monoclinic Ba₃MgAu₃ (space group C2/m, monoclinic) was studied in r2SCAN, where its V_zz at the Mg nucleus equals 0.33 ×10²¹ V/m², its asymmetry parameter of the electric field gradient at Mg equals 0.29, its absolute value of eQV_zz/h at the magnesium nucleus equals 1.59 MHz and its highest ν_NQR(Mg) equals 0.470 MHz.

Within r2SCAN, tetragonal HfRhAu (space group P4/nmm, tetragonal) is found to have a bulk modulus B_0 of 176 GPa.

cubic Fe₄O₄(AsO₄)₃ (space group P4̄3m, cubic) was studied in HSE06, where its calculated bandgap energy equals 1.58 eV.

BaFeN2 (space group C2/c) was studied in r2SCAN, where its slope of ln(magnetic moment) vs. ln(volume) equals 1.08 and its incompressibility K equals 67.8 GPa.

orthorhombic RbZnPuSe₃ (space group Cmcm, orthorhombic) was studied in r²SCAN+rVV10 shifted to the HSE06 gap, where its refractive index n_a at 589 nm equals 2.51, its refractive index for 589 nm light polarised parallel to the b-axis equals 2.21 and its c-axis refractive index at 589 nm equals 2.42.

monoclinic Sr₂Ag₂Al (space group C2/m, monoclinic) was studied in r2SCAN, where its lightness in the CIE L*a*b* color space equals 82, its CIELAB a* equals 2, its colour coordinate b* equals -2 and its C* equals 3.

Within r²SCAN+rVV10 shifted to the HSE06 gap, orthorhombic Al(SH)S (space group Cmc2₁, orthorhombic) is found to have a direct absorption onset at α = 1 μm⁻¹ of 4.43 eV, a calculated absorption onset energy minus bandgap of 1.60 eV, a direct absorption onset at α = 10 μm⁻¹ of 5.43 eV, an α at 589 nm (direct transitions only) of 0.00 per μm and a photovoltaic efficiency limit of a 0.5 μm film from direct optical transitions of 0.1 %.

rhombohedral Ca₂PbTeO₆ (space group R3, rhombohedral) was studied in r2SCAN, where its m_h (∥ ab) equals 5.4 mₑ and its effective mass of holes in the c direction equals 2.0 mₑ.

triclinic C₁₂H₁₆FNO₄ (space group P1̄, triclinic) was studied in r²SCAN+rVV10, where its mean Bader effective charge Q_B of C equals 0.39 e, its mean Bader effective charge Q_B of H equals 0.12 e, its mean Bader effective charge Q_B of O equals -1.21 e, its mean Bader effective charge Q_B of N equals -1.15 e and its mean Bader effective charge Q_B of F equals -0.70 e.

Within r2SCAN, orthorhombic Sr₂NiIr₂ (space group Immm, orthorhombic) is found to have a bulk modulus B_0 of 94 GPa.

monoclinic In₄GaSn (space group C2/m, monoclinic) was studied in r2SCAN, where its per-atom electron population of the occupied Ga(4p) states equals 2.0, its occupied Ga 4p band centre relative to E_F equals -3.69 eV, its per-atom electron population of the occupied Sn(5s) states equals 1.5, its occupied Sn 5s band centre relative to E_F equals -6.80 eV, its per-atom electron population of the occupied Sn(5p) states equals 2.4 and its occupied Sn 5p band centre relative to E_F equals -2.90 eV.

triclinic C₁₀H₁₆N₂O₈Pd (space group P1, triclinic) was studied in r²SCAN+rVV10, where its effective mass of electrons (7° from the normal to the a–c plane) equals 11 mₑ.

tetragonal KLi₂AsSe₄ (space group I4̄2m, tetragonal) was studied in r²SCAN+rVV10 shifted to the HSE06 gap, where its ordinary refractive index at 589 nm equals 2.50 and its c-axis refractive index at 589 nm equals 2.41.

tetragonal Ca₃Mn₂O₇ (space group I4/mmm, tetragonal) was studied in r²SCAN+U, where its hydrostatic pressure coefficient of the energy gap equals 27.5 meV/GPa, its calculated hydrostatic deformation potential of the gap (dE_g/dlnV) equals -4.71 eV, its calculated volume deformation potential of the minimum direct band gap equals -4.71 eV, its slope of ln(magnetic moment) vs. ln(volume) equals 0.38 and its incompressibility K equals 171 GPa.

Within HSE06, KPO3 (space group P21/c) is found to have a calculated E_g (direct) of 7.04 eV and a calculated band gap with SOC of 7.04 eV.

orthorhombic TiIr₂Al₈ (space group Immm, orthorhombic) was studied in r2SCAN, where its real part of the dielectric function at 633 nm equals 6.6 and its dielectric loss factor ε″ at 633 nm wavelength equals 20.

Within r2SCAN, BaZnOSe (space group Cmcm) is found to have a conduction-band density-of-states effective mass of 0.31 mₑ, a conduction band effective density of states N_c at 300 K of 4.4e+18 cm⁻³, an energy difference between the first and second conduction bands of 0.92 eV, a valence-band hole effective mass of 0.75 mₑ, an effective hole mass for density of states calculations of 0.94 mₑ and an effective density of states in the valence band at 300 K of 2.3e+19 cm⁻³.

Within r2SCAN, BaNiIr2 (space group R3m) is found to have a first-neighbor distance r(Ir–Ir) of 2.51 angstrom, a minimum Ni–Ir interatomic distance of 2.53 angstrom and a minimum Ba–Ni interatomic distance of 3.01 angstrom.

Within r²SCAN+rVV10 shifted to the HSE06 gap, cubic AlSb (space group F4̄3m, cubic) is found to have an α at 589 nm (direct transitions only) of 0.00 per μm and a photovoltaic efficiency limit of a 0.5 μm film from direct optical transitions of 10.1 %.

Within r²SCAN+rVV10, CePtSb (space group F-43m) is found to have a calculated bandgap energy of 0.20 eV.

monoclinic Y₄Ru₂In₅ (space group P2/m, monoclinic) was studied in r2SCAN (remark: metallic, and in good metals electrons carry most of the heat), where its ratio of bulk modulus to shear modulus equals 2.85, its longitudinal sound velocity equals 3.60 km/s, its shear-wave speed c_s equals 1.76 km/s, its average acoustic velocity equals 1.98 km/s, its Θ_D equals 204 K and its lower limit of lattice thermal conductivity equals 0.47 W m⁻¹ K⁻¹.

orthorhombic Rh₂ZnAl (space group Pmma, orthorhombic) was studied in r2SCAN, where its elastic tensor component C11 equals 354 GPa, its elastic tensor component C12 equals 145 GPa, its elastic tensor component C13 equals 114 GPa, its elastic tensor component C22 equals 327 GPa, its elastic tensor component C23 equals 147 GPa and its elastic tensor component C33 equals 352 GPa.

Within r2SCAN, trigonal Y₆MgSn₂S₁₄ (space group P3, trigonal) is found to have a V_zz at the Mg nucleus of 0.037 ×10²¹ V/m², an asymmetry parameter of the electric field gradient at Mg of 0.00, an absolute value of eQV_zz/h at the magnesium nucleus of 0.177 MHz and a highest ν_NQR(Mg) of 0.053 MHz.

Within r²SCAN+rVV10, triclinic C₂₄H₃₈Cu₄I₆N₄O₄ (space group P1̄, triclinic) is found to have a per-atom electron population of the occupied C(2p) states of 2.6, an occupied C 2p band centre relative to the VBM of -6.87 eV, a per-atom electron population of the occupied O(2p) states of 4.2, an occupied O 2p band centre relative to the VBM of -5.39 eV, a per-atom electron population of the occupied I(5p) states of 5.5 and an occupied I 5p band centre relative to the VBM of -2.50 eV.